DFT results

According to PBEsol, Ti7Te (space group Fm-3m) (at 6 GPa) has a density of electronic states g(E) within roughly 0.2 eV on either side of the Fermi level of 1.263 states/eV per atom. At the vdW-DF level, the Co-Ni-Cu-Al compound Co2NiCu2Al5 (space group Cm, #8) (in the Ru2NiCu2Al5 lattice) shows a density of electronic states g(E) within roughly 0.2 eV on either side of the Fermi level of 0.499 states/eV per atom. At the v2-sregTM level, the Y-Ag-Ga compound YAg2Ga2 (space group I4/mmm, #139) shows a density of electronic states g(E) within roughly 0.2 eV on either side of the Fermi level of 0.476 states/eV per atom. At the r²SCAN level, Tm2O2Te (space group P-3m1, #164) shows a density of electronic states g(E) within roughly 0.2 eV on either side of the Fermi level of 1.061 states/eV per atom, a spin polarisation near the Fermi level of -87.80 % and a largest local magnetic moment (spin contribution) of 1.710 Bohr magnetons. According to HSE06, the La-Pd-Pt-Ga compound La2Pd4Pt2Ga (space group C2/m, #12) has a density of electronic states g(E) within roughly 0.2 eV on either side of the Fermi level of 0.292 states/eV per atom. At the HSE06 level, LuHfN2 (space group R-3m) shows a density of electronic states g(E) within roughly 0.2 eV on either side of the Fermi level of 0.176 states/eV per atom and an average Fermi velocity of 10.63 10⁵ m/s. According to HSE06, the U-Pt-Sn compound U2Pt2Sn (space group P4/mbm, #127) has a density of electronic states g(E) within roughly 0.2 eV on either side of the Fermi level of 0.439 states/eV per atom, a spin polarisation near the Fermi level of 11.83 % and a largest local magnetic moment (spin contribution) of 1.965 Bohr magnetons. According to HSEsol, Nb3W3Mo2 (space group Cmm2) has a density of electronic states g(E) within roughly 0.2 eV on either side of the Fermi level of 0.470 states/eV per atom. According to PBEsol, ordered In0.5Ga0.5Bi (space group C2/m, #12) ((001) plane strained biaxially by +2.4%) has a density of electronic states g(E) within roughly 0.2 eV on either side of the Fermi level of 0.489 states/eV per atom, a total energy per atom referenced to zero strain of 5.853 meV/atom and an average in-plane stress (tensile positive) of 1.298 GPa. At the TM level, the Y-Au-Al compound YAu2Al (space group Fm-3m, #225) shows a density of electronic states g(E) within roughly 0.2 eV on either side of the Fermi level of 0.416 states/eV per atom. According to optB88-vdW, the La-Fe-Ga compound LaFeGa5 (space group P4/mmm, #123) (remark: not the ground state; doubtful) has a density of electronic states g(E) within roughly 0.2 eV on either side of the Fermi level of 0.470 states/eV per atom. According to HSE12, the Ta-Mn-Pd compound TaMnPd6 (space group P4/mmm, #123) (at p = 10 GPa) has a density of electronic states g(E) within roughly 0.2 eV on either side of the Fermi level of 0.159 states/eV per atom, a spin polarisation near the Fermi level of 19.89 %, a shear modulus (VRH average) of 105.6 GPa, a VRH Young's modulus of 275.0 GPa, an elastic tensor component C11 of 340.9 GPa and an elastic tensor component C12 of 175.9 GPa. According to PBEsol, the Co-Pt-Ni compound CoPt2Ni5 (space group I4/mmm, #139) (-1.5% [001] uniaxial strain) has a density of electronic states g(E) within roughly 0.2 eV on either side of the Fermi level of 1.373 states/eV per atom, a spin polarisation near the Fermi level of -66.48 %, a largest local magnetic moment (spin contribution) of 1.866 Bohr magnetons, a total energy per atom referenced to zero strain of 1.035 meV/atom and a uniaxial normal stress (compression negative) of -1.950 GPa. At the SG4 level, the barium ruthenium germanide BaRu2Ge2 (space group Fddd, #70) shows a density of electronic states g(E) within roughly 0.2 eV on either side of the Fermi level of 0.299 states/eV per atom. At the MS1 level, ordered Ba0.5Sr0.5Ni3 (space group R-3m, #166) shows a density of electronic states g(E) within roughly 0.2 eV on either side of the Fermi level of 0.820 states/eV per atom. According to r2SCAN+SOC, rock-salt ZrN (space group Fm-3m) has a density of electronic states g(E) within roughly 0.2 eV on either side of the Fermi level of 0.322 states/eV per atom and an average Fermi velocity of 10.43 10⁵ m/s.